DFT results

We ran DFT (PBEsol) on AsCo4O4P3 [Cm] and found that its formation energy is -1.02 eV per atom.
When In2SSe [P-6m2] (-1% equibiaxial strain in (0001)) is calculated with GW (G0W0@PBE), the computed band gap is 1.43 eV.
We ran SOGGA on the Cu-Sn compound Cu6Sn [R-3m] (ε_biax = +2.25% in the (10-10) plane, all other strains zero) and found that its density of states within about 0.2 eV of the Fermi level is 0.304 states/eV per atom, its energy relative to the unstrained cell is 11.64 meV/atom and its mean in-plane stress, positive in tension is 6.523 GPa.
When the Pd-Zn compound Pd2Zn3 [P-3m1] (+1% equibiaxial strain in (0001)) is calculated with HSE06 hybrid DFT, the density of states within about 0.2 eV of the Fermi level is 0.268 states/eV per atom.
We ran DFT (PBEsol) on Zr2IrCo3Si4 (zirconium iridium cobalt silicide) [P-4m2] and found that its density of states within about 0.2 eV of the Fermi level is 0.538 states/eV per atom.
When skippenite (Bi2Se2Te) [R-3m] is calculated with GFN1-xTB (tight binding), the shear modulus (Hill average) is 14.71 GPa, the Young's modulus (Hill average) is 39.04 GPa, the energy relative to the Pm structure is -5.39 meV/atom and the Poisson's ratio (Hill average) is 0.327.
When Ti2FeF9 (titanium iron fluoride) [P-3m1] is calculated with r2SCAN meta-GGA, the density of states within about 0.4 eV of the Fermi level is 0.502 states/eV per atom, the spin polarisation near the Fermi level is 1.41 % and the largest spin moment on one atom is 3.741 μB.
When LiZrIrSi [F-43m] is calculated with DFT (PBEsol), the volume is 14.6 Å³ per atom.
When Pt7Al [Fm-3m] (+1% uniaxial strain along [111]) is calculated with HSE06 hybrid DFT (remark: doubtful: the average over energy may be far from the value at the Fermi level itself, and can even change the other way), the density of states within about 0.2 eV of the Fermi level is 0.852 states/eV per atom.
When Al2Ir2MnNb2Ni [P-4m2] is calculated with PET-OMat-S (machine-learned potential), the shear modulus (Hill average) is 50.55 GPa, the Young's modulus (Hill average) is 140.1 GPa, the elastic constant C11 is 290.3 GPa, the elastic constant C12 is 134.6 GPa, the elastic constant C13 is 189.1 GPa and the elastic constant C33 is 240.2 GPa.
When Pt7Ni [Fm-3m] (no spin) is calculated with DFT-LDA, the density of states within about 0.4 eV of the Fermi level is 1.655 states/eV per atom.
When L12 Fe3Ga (+2% uniaxial deformation along [110], cell otherwise fixed) is calculated with optB88-vdW+SOC, the density of states within about 0.2 eV of the Fermi level is 0.555 states/eV per atom, the largest spin moment on one atom is 2.350 μB and the largest orbital moment on one atom, in size is 0.065 μB. When unstrained Fe3Ga (Fm-3m) is measured, the ordered moment is 2.18 μB (for Fe, 298 K, site D).